Q: What does r2SCAN meta-GGA give for CdNa₄OF₄ (#129)?
A: The density is 4.00 g/cm3, the E_hull (compound itself excluded from the hull) is 16 meV atom⁻¹ and the cohesion energy is 3.77 eV/atom.

Task: estimate the r2SCAN meta-GGA result for SnZn₂Co₅MoHf (#12).
Answer: density 10.11 g/cm3, cohesion energy 4.26 eV/atom and density of states at the Fermi energy 0.407 per eV per atom